Simulation summary

When SnGe3Se3Te in Amm2 is calculated with PET-OMat-S (machine-learned potential), the V/N is 25.8 Å³/atom.
When TaNb3Pt8 in Immm is calculated with PET-OMat-S (machine-learned potential), the Debye temperature (elastic) is 266.1 K.
We ran hybrid DFT (HSE06) on Sc6As4TeS in C2/m and found that its computed E_g is 0.00 eV.
We ran hybrid DFT (HSE06) on the (101) surface of Co2 Hf3 Rh1 in P4/mmm, No. 123 (film thickness 11.9 Å) and found that its magnetization M is 0.34 μ_B/atom.
When Te incorporated on the As sublattice (Te(As)) (site 1 of 4) in Al4 As4 Ga1 N1 in Cm, No. 8 (1 of 20 replaced) is calculated with DFT (r2SCAN), the substitutional energy is 1.03 eV.
We ran PET-OMat-S (machine-learned potential) on Hf2VSnS8 in P2/m (remark: doubtful: it includes the strain energy of another functional's geometry) and found that its E_f is -1.03 eV per atom.
When Mg4Ag5Zn in P4/mmm is calculated with PET-OMat-S (machine-learned potential) (remark: without LO-TO splitting), the highest Γ-point phonon frequency is 232 cm^-1.
We ran vdW-DF-cx on Hg6 Mg1 Te7 in Cm, No. 8 and found that its computed highest occupied to lowest unoccupied eigenvalue gap is 0.000 eV.
We ran hybrid DFT (HSE06) on the (101) surface of Cr4 Fe1 Nb5 in P4/mmm, No. 123 (film thickness 12.0 Å) and found that its computed E_g is 0.00 eV.
We ran DFT (r2SCAN) on CdSn7O8 in Amm2 (remark: doubtful: it includes the strain energy of another functional's geometry) and found that its E_f is -1.31 eV per atom.
When Pd incorporated on the Rh sublattice (Pd(Rh)) in Co1 Rh1 Ru1 in P3m1, No. 156 (1 of 9 replaced) is calculated with hybrid DFT (HSE06) (remark: doubtful: it includes the strain energy of another functional's geometry), the substitutional energy is 0.14 eV.
We ran hybrid DFT (HSE06) on a neutral F monovacancy (V(F)) (site 1 of 3) in F3 K1 O1 Te1 in P2_1, No. 4 (supercell of 24 atoms) and found that its computed largest gap near E_F is 3.059 eV, its computed highest occupied to lowest unoccupied eigenvalue gap is 2.116 eV and its total magnetization of the cell is 1 Bohr magnetons.
When Sc incorporated on the Zn sublattice (Sc(Zn)) (site 2 of 3) in 6H-zinc sulphide (1 of 18 replaced) is calculated with hybrid DFT (HSE06) (remark: doubtful: it includes the strain energy of another functional's geometry), the substitutional energy is -0.37 eV.
When Ag3 Nb4 in P6/mmm, No. 191 is calculated with PET-OMat-S (machine-learned potential), the E_f is 0.34 eV per atom.
When the (100) surface of YCo2Ge2 in P4/nmm (8.0 Å film) is calculated with r2SCAN+rVV10, the work function φ is 4.20 eV.
We ran DFT (r2SCAN) on the (100) surface of Br5 Cs2 I1 Ti1 in I4mm, No. 107 (film thickness 15.3 Å) and found that its surface energy γ is 0.10 J/m2.
We ran DFT-PBEsol on neutral P on the Cu site (P(Cu)) in Cu2 O10 P2 U1 in C2/m, No. 12 (supercell of 30 atoms) (remark: doubtful: the moment doesn't fit the electron count, so bands are partly filled on this k-mesh) and found that its total magnetization of the cell is 0.583 Bohr magnetons and its maximum local spin moment is 0.561 Bohr magnetons.
When Cl incorporated on the O sublattice (Cl(O)) (2-fold site) in O7 Sr1 V3 in Pmmn, No. 59 (1 of 28 replaced) is calculated with N12 (remark: doubtful: it includes the strain energy of another functional's geometry), the substitutional energy is 2.51 eV.
We ran DFT (r2SCAN) on the (101) surface of Ti3WNi2 in P4/mmm (11.7 Å film) and found that its density of states within about 0.2 eV of the Fermi energy is 1.126 states/eV per atom.
We ran r2SCAN+D3(BJ) on a neutral O monovacancy (v(O)) (1-fold site) in Cd1 O3 V1 in Pnma, No. 62 (supercell of 40 atoms) and found that its total magnetization of the cell is 8 Bohr magnetons and its maximum local spin moment is 0.809 Bohr magnetons.
We ran DFT (LDA) on In incorporated on the Cd sublattice (In(Cd)) (site 7 of 8) in ordered CdS0.125Se0.875 in P3m1, No. 156 (1 of 24 replaced) (remark: doubtful: it includes the strain energy of another functional's geometry) and found that its substitutional energy is 0.61 eV.
When the (100) surface of ordered In0.8Al0.2P0.6Sb0.4 in I-4m2, No. 119 (film thickness 8.6 Å) is calculated with hybrid DFT (HSE06), the average nearest-neighbour interatomic distance is 2.574 Å, the slab thickness between the outermost nuclei is 7.587 Å and the shortest interatomic distance d_min is 2.514 Å.
We ran PET-OMat-S (machine-learned potential) on Co incorporated on the Cu sublattice (Co(Cu)) in Al3 Cu2 in P-3m1, No. 164 (1 of 12 replaced) and found that its substitutional energy is -1.54 eV.
When Co substituting for P (site 2 of 2) in CdP2 in Pna21 (1 in 16) is calculated with DFT (r2SCAN), the lattice parameter along the a axis is 9.904 Å, the cell length b is 5.379 Å, the c is 5.252 Å, the average distance from the dopant site to its 2 nearest neighbors is 2.074 Å and the relative variation of the volume per atom is -0.320 %.